Relaxed structures from a DFT study of interstitial N in Zn4SeS3 (P-43m)

They can include metastable forms and reference structures, such as a clean host or a free molecule. Learned potentials proposed many of the starting structures, and made any amorphous part.

A periodic cell (NS18Se6Zn24, charge +1, net moment 2 μB), relaxed in DD-RSH-CAM with forces of up to 0.15 eV/Å left:
49
Lattice="-5.4591 -5.4591 5.4591 -5.4591 5.4591 5.4591 -5.4591 0 -10.9182" pbc="T T T"
Se -5.496 0.052 -10.804
Zn -6.897 -1.399 -9.446
S -8.191 -0.047 -8.047
Zn -6.861 1.385 -6.751
Zn -9.548 -1.429 -6.739
Zn -9.573 4.084 -6.744
S -8.187 -2.707 -5.366
Se -5.441 -0.012 -5.402
S -8.261 2.699 -5.423
Zn -9.507 -4.012 -3.976
Zn -6.85 -1.38 -3.985
Zn -9.583 1.357 -4.022
Zn -12.295 -1.354 -3.726
S -2.726 -0.041 -2.79
S -5.515 2.726 -2.81
S -5.445 -2.711 -2.668
S -8.196 0.014 -2.69
S -10.94 2.731 -2.703
S -10.883 -2.747 -2.575
S -13.715 0.058 -2.592
Zn -6.858 -4.042 -1.361
Zn -4.046 -1.365 -1.368
Zn -6.85 1.413 -1.395
Zn -9.541 4.081 -1.406
Zn -9.493 -1.353 -1.314
Zn -12.324 1.457 -1.322
S -8.137 -2.686 0.038
Se -10.943 0.023 0.046
Se -5.351 0.132 0.031
S -8.199 2.738 -0.044
Zn -9.489 -4.03 1.374
Zn -12.406 -1.385 1.368
Zn -6.788 -1.322 1.356
Zn -9.541 1.483 1.376
Zn -6.869 3.989 1.361
Zn -4.095 1.379 1.695
S -5.395 -2.678 2.68
S -8.153 0.084 2.659
S -13.645 0.018 2.769
S -5.524 2.772 2.838
Zn -9.792 -1.105 3.73
Zn -6.578 -4.307 3.775
Zn -6.888 1.389 4.138
S -8.174 -2.686 4.815
Se -5.572 -0.085 5.549
Se -10.904 0.007 5.505
S -8.181 2.771 5.48
N -8.194 -2.714 6.364
Zn -9.452 1.421 6.85

A periodic cell (NS18Se6Zn24, net moment 1 μB), relaxed in DD-RSH-CAM with forces of up to 0.11 eV/Å left:
49
Lattice="-5.4591 -5.4591 5.4591 -5.4591 5.4591 5.4591 -5.4591 0 -10.9182" pbc="T T T"
Zn -6.812 1.383 -6.951
S -8.133 -2.57 -5.553
Se -5.357 0.053 -5.524
S -8.166 2.651 -5.542
Se -10.809 -5.334 -5.38
Zn -9.481 -3.705 -4.06
Zn -6.789 -1.307 -4.104
Zn -9.503 1.386 -4.087
Zn -12.223 4.092 -4.084
N -8.202 -4.528 -2.779
S -10.977 -2.568 -2.713
S -5.397 -2.609 -2.741
S -8.163 0.015 -2.74
S -2.638 0.027 -2.718
S -10.957 2.636 -2.74
S -5.348 2.64 -2.71
Zn -6.897 -3.87 -1.47
Zn -9.536 -1.301 -1.367
Zn -3.988 -1.335 -1.388
Zn -12.402 1.379 -1.417
Zn -6.827 1.389 -1.397
Zn -14.969 -1.35 -1.346
Zn -9.588 3.804 -1.247
S -8.182 -2.614 0.02
Se -5.417 0.031 0.014
Se -10.966 0.063 0.05
S -8.122 2.651 0.092
Zn -12.136 -1.645 1.289
Zn -9.392 -4.069 1.381
Zn -6.837 -1.338 1.422
Zn -4.028 1.464 1.39
Zn -6.8 4.096 1.39
Zn -9.525 1.4 1.475
S -13.939 -0.67 2.408
S -2.688 0.023 2.649
S -5.447 -2.701 2.706
S -5.419 2.778 2.737
S -8.175 0.026 2.764
Zn -4.052 -1.322 3.971
Zn -6.839 1.459 4.044
Zn -6.787 -4.032 4.092
Zn -9.515 -1.369 4.062
Se -11.001 0.071 5.337
S -8.171 -2.691 5.436
Se -5.455 0.026 5.418
S -8.148 2.768 5.46
Zn -6.906 -1.31 6.827
Zn -9.565 1.438 6.778
S -8.268 0.035 8.149

A periodic cell (NS18Se6Zn24, charge -1), relaxed in DD-RSH-CAM with forces of up to 0.18 eV/Å left:
49
Lattice="-5.4591 -5.4591 5.4591 -5.4591 5.4591 5.4591 -5.4591 0 -10.9182" pbc="T T T"
Zn -6.781 1.373 -6.965
S -8.153 -2.553 -5.573
S -8.164 2.605 -5.57
Se -5.353 0.035 -5.526
Se -10.785 -5.334 -5.36
Zn -6.786 -1.328 -4.11
Zn -9.506 1.389 -4.085
Zn -12.194 4.074 -4.077
Zn -9.421 -3.721 -3.99
N -8.183 -4.489 -2.776
S -5.372 -2.577 -2.724
S -11 -2.546 -2.732
S -8.166 0.008 -2.743
S -2.609 0.037 -2.724
S -10.985 2.593 -2.732
S -5.34 2.614 -2.731
Zn -6.937 -3.873 -1.516
Zn -9.543 -1.322 -1.362
Zn -3.971 -1.311 -1.395
Zn -12.423 1.365 -1.388
Zn -6.833 1.396 -1.403
Zn -14.967 -1.372 -1.326
Zn -9.556 3.83 -1.312
S -8.168 -2.59 0.045
Se -5.411 0.039 0.02
Se -10.975 0.039 0.06
S -8.143 2.628 0.095
Zn -12.202 -1.631 1.326
Zn -9.38 -4.076 1.355
Zn -6.846 -1.318 1.437
Zn -4.021 1.473 1.385
Zn -6.812 4.082 1.363
Zn -9.56 1.402 1.48
S -13.868 -0.659 2.476
S -2.676 0.025 2.623
S -5.444 -2.689 2.707
S -5.425 2.779 2.731
S -8.191 0.031 2.778
Zn -9.546 -1.383 4.05
Zn -4.039 -1.303 3.958
Zn -6.85 1.467 4.044
Zn -6.76 -4.038 4.106
Se -11.01 0.076 5.331
S -8.17 -2.683 5.424
Se -5.466 0.028 5.407
S -8.151 2.779 5.464
Zn -6.922 -1.294 6.829
Zn -9.58 1.435 6.769
S -8.299 0.034 8.155

A periodic cell (NS18Se6Zn24, charge -2, net moment 1 μB), relaxed in DD-RSH-CAM:
49
Lattice="-5.4591 -5.4591 5.4591 -5.4591 5.4591 5.4591 -5.4591 0 -10.9182" pbc="T T T"
Zn -6.782 1.327 -6.889
S -8.116 -2.8 -5.789
S -8.141 2.721 -5.591
Se -10.846 -0.036 -5.502
Se -5.523 -0.119 -5.395
Zn -9.486 1.494 -4.149
Zn -12.248 4.107 -4.11
Zn -9.171 -3.967 -3.962
Zn -7.105 -1.548 -3.966
Zn -4.091 1.26 -3.983
S -10.951 -2.782 -2.779
N -8.156 -2.728 -2.758
S -8.16 0.281 -2.76
S -10.921 2.715 -2.804
S -2.681 -0.064 -2.652
Zn -7.146 -3.971 -1.556
Zn -9.208 -1.549 -1.551
Zn -12.228 1.262 -1.536
Zn -4.052 -1.471 -1.393
Zn -6.835 1.491 -1.369
Zn -9.561 3.963 -1.358
Se -10.8 -0.12 -0.128
Se -5.473 -0.031 -0.01
Se -16.238 0.059 0.041
S -8.178 2.715 0.075
S -8.199 -2.806 0.273
Zn -12.215 -1.498 1.302
Zn -4.054 1.404 1.343
Zn -9.539 1.321 1.372
Zn -6.826 4.095 1.379
Zn -6.854 -1.418 1.462
S -2.71 0.016 2.645
S -5.433 -2.772 2.7
S -10.853 -2.749 2.749
S -13.621 -0.341 2.698
S -10.825 2.673 2.724
S -5.433 2.734 2.699
S -8.149 0.02 2.762
Zn -4.01 -1.42 3.941
Zn -6.787 -4.099 4.081
Zn -9.533 -1.348 4.056
Zn -6.805 1.405 4.066
S -8.19 -2.74 5.388
Se -10.998 0.066 5.367
S -8.135 2.72 5.471
Zn -6.811 -1.474 6.795
Zn -9.531 1.361 6.787
S -8.179 -0.069 8.057
Zn -9.499 -1.367 9.481

A periodic cell (NS18Se6Zn24, charge -3), relaxed in DD-RSH-CAM:
49
Lattice="-5.4591 -5.4591 5.4591 -5.4591 5.4591 5.4591 -5.4591 0 -10.9182" pbc="T T T"
Zn -6.77 -1.335 -9.521
Zn -6.885 1.282 -6.832
S -8.123 -2.808 -5.785
S -8.202 2.723 -5.556
Se -10.868 -0.056 -5.471
Se -10.786 -5.367 -5.38
Se -5.543 -0.142 -5.369
Zn -9.507 1.483 -4.103
Zn -4.076 1.259 -4.009
Zn -9.241 -3.859 -3.856
Zn -7.029 -1.643 -3.87
S -11.193 -2.806 -2.764
N -8.152 -2.724 -2.767
S -8.162 0.282 -2.758
S -10.925 2.718 -2.762
S -2.63 -0.031 -2.664
Zn -7.07 -3.857 -1.67
Zn -9.278 -1.647 -1.66
Zn -12.243 1.257 -1.507
Zn -3.936 -1.458 -1.381
Zn -6.816 1.483 -1.413
Zn -9.538 3.983 -1.348
Se -10.78 -0.143 -0.148
Se -5.453 -0.052 -0.043
S -8.12 2.717 0.043
S -8.198 -2.814 0.257
Zn -12.241 -1.474 1.294
Zn -9.44 1.276 1.319
Zn -4.076 1.4 1.334
Zn -6.846 -1.449 1.424
Zn -6.804 4.117 1.353
S -2.77 -0.008 2.648
S -5.433 -2.768 2.698
S -10.85 -2.742 2.709
S -13.621 -0.334 2.702
S -10.576 2.655 2.713
S -5.434 2.748 2.702
S -8.091 -0.011 2.757
Zn -4.022 -1.446 3.972
Zn -9.551 -1.333 4.013
Zn -6.774 -4.076 4.094
Zn -6.788 1.398 4.074
Se -10.994 0.096 5.328
S -8.241 -2.741 5.353
S -8.079 2.719 5.512
Zn -6.92 -1.464 6.789
Zn -9.543 1.38 6.773
S -8.229 -0.039 8.07
Zn -9.522 -1.345 9.51

A periodic cell (NS18Se6Zn24, charge +3), relaxed in HSE06:
49
Lattice="-5.4591 -5.4591 5.4591 -5.4591 5.4591 5.4591 -5.4591 0 -10.9182" pbc="T T T"
Zn -9.454 -1.565 -6.869
Zn -7.151 1.04 -6.597
S -8.098 -2.815 -5.477
Se -5.413 -0.051 -5.466
S -8.185 2.728 -5.502
Se -10.868 -0.139 -5.375
Se -10.929 5.405 -5.432
Zn -9.378 -4.228 -4.155
Zn -6.763 -1.512 -4.071
Zn -9.494 1.528 -4.06
Zn -12.312 4.001 -4.055
Zn -4.05 1.31 -4.001
N -10.422 -2.742 -3.154
S -10.579 -1.301 -3.118
S -8.21 -0.084 -2.781
S -5.512 2.626 -2.776
S -2.734 -0.098 -2.711
S -13.674 -0.033 -2.7
S -10.907 2.703 -2.725
Zn -4.056 -1.459 -1.373
Zn -12.245 1.353 -1.43
Zn -9.484 4 -1.401
Zn -6.822 1.418 -1.327
Zn -8.94 -1.09 -0.814
Se -10.903 -0.066 0.01
Se -5.51 -0.097 -0.003
S -8.213 2.662 0.018
S -8.059 -2.886 0.126
Zn -12.31 -1.458 1.415
Zn -4.154 1.313 1.409
Zn -9.522 1.365 1.449
Zn -6.88 3.986 1.41
Zn -6.789 -1.471 1.514
S -13.611 -0.069 2.747
S -2.782 -0.084 2.705
S -5.453 -2.814 2.805
S -8.202 -0.09 2.763
S -5.485 2.638 2.762
S -10.901 2.663 2.768
Zn -6.858 -4.176 4.044
Zn -9.628 -1.495 3.983
Zn -7.001 1.443 3.998
Zn -4.137 4.011 4.046
Zn -12.254 1.301 4.065
S -8.319 -2.894 5.36
Se -10.901 -0.105 5.49
S -8.203 2.669 5.511
Zn -7.573 -1.06 6.33
Zn -9.591 1.382 6.869

A periodic cell (NS18Se6Zn24, net moment 1 μB), relaxed in HSE06:
49
Lattice="-5.4591 -5.4591 5.4591 -5.4591 5.4591 5.4591 -5.4591 0 -10.9182" pbc="T T T"
Se -5.513 0.032 -10.847
Zn -6.897 -1.411 -9.462
S -8.196 -0.075 -8.054
Zn -9.58 -1.446 -6.763
Zn -6.856 1.347 -6.781
Zn -9.581 4.069 -6.784
S -8.235 2.696 -5.452
S -8.193 -2.718 -5.38
Se -5.445 -0.049 -5.419
Se -10.992 -0.1 -5.318
Zn -9.519 -4.048 -4.006
Zn -6.847 -1.41 -4
Zn -9.546 1.347 -4.035
Zn -12.33 -1.436 -3.703
S -2.728 -0.107 -2.825
S -5.514 2.686 -2.833
S -8.175 -0.017 -2.691
S -10.923 2.718 -2.71
S -10.84 -2.783 -2.557
S -13.683 0.059 -2.577
Zn -6.833 -4.094 -1.373
Zn -4.029 -1.415 -1.375
Zn -6.824 1.374 -1.397
Zn -9.52 4.054 -1.405
Zn -9.454 -1.398 -1.311
Zn -12.308 1.45 -1.321
S -8.108 -2.734 0.043
Se -10.911 -0.002 0.022
Se -5.326 0.093 0.019
S -8.173 2.705 -0.043
Zn -9.484 -4.077 1.376
Zn -12.368 -1.405 1.354
Zn -6.758 -1.351 1.376
Zn -9.524 1.447 1.369
Zn -6.819 3.95 1.372
Zn -3.975 1.425 1.575
S -8.159 0.06 2.629
S -5.378 -2.753 2.658
S -13.637 -0.016 2.744
S -10.899 2.717 2.77
S -5.489 2.693 2.823
Zn -6.743 -4.245 3.824
Zn -9.651 -1.309 3.789
Zn -6.853 1.311 4.126
S -7.868 -2.444 4.779
Se -10.871 -0.071 5.456
S -8.153 2.707 5.473
N -8.137 -2.72 6.382
Zn -9.448 1.353 6.832

A periodic cell (NS18Se6Zn24, net moment 1 μB), relaxed in DD-RSH-CAM with forces of up to 0.10 eV/Å left:
49
Lattice="-5.4591 -5.4591 5.4591 -5.4591 5.4591 5.4591 -5.4591 0 -10.9182" pbc="T T T"
Se -5.517 0.035 -10.845
Zn -6.899 -1.412 -9.463
S -8.198 -0.078 -8.055
Zn -9.585 -1.452 -6.762
Zn -6.857 1.344 -6.784
Zn -9.587 4.07 -6.785
S -8.234 2.698 -5.457
S -8.191 -2.716 -5.381
Se -5.444 -0.048 -5.42
Se -10.987 -0.097 -5.316
Zn -9.516 -4.049 -4.009
Zn -6.844 -1.409 -4
Zn -9.54 1.349 -4.036
Zn -12.319 -1.426 -3.705
S -2.728 -0.109 -2.825
S -5.518 2.685 -2.838
S -8.175 -0.018 -2.691
S -10.921 2.719 -2.713
S -10.837 -2.786 -2.556
S -13.687 0.059 -2.578
Zn -6.832 -4.098 -1.368
Zn -4.029 -1.416 -1.378
Zn -6.823 1.375 -1.4
Zn -9.521 4.057 -1.406
Zn -9.452 -1.399 -1.308
Zn -12.308 1.452 -1.323
S -8.104 -2.734 0.045
Se -10.911 -0.001 0.02
Se -5.322 0.096 0.013
S -8.175 2.704 -0.046
Zn -9.482 -4.076 1.377
Zn -12.368 -1.403 1.35
Zn -6.755 -1.346 1.374
Zn -9.526 1.449 1.369
Zn -6.821 3.949 1.371
Zn -3.984 1.42 1.575
S -8.161 0.058 2.626
S -5.379 -2.753 2.653
S -13.634 -0.015 2.745
S -10.902 2.714 2.773
S -5.493 2.693 2.824
Zn -6.748 -4.239 3.829
Zn -9.648 -1.318 3.795
Zn -6.856 1.305 4.125
S -7.86 -2.434 4.799
Se -10.872 -0.074 5.457
S -8.153 2.707 5.469
N -8.137 -2.72 6.396
Zn -9.449 1.352 6.828
